Simulation summary

GaAs, P-for-Ga substitution, charge +2, Td symmetry by r2SCAN → mean bond length d_P–As from the defect P to its 4 nearest As atoms (64-atom host supercell, 1×1×1 k-mesh) 2.389 angstrom, net spin magnetic moment 0 μ_B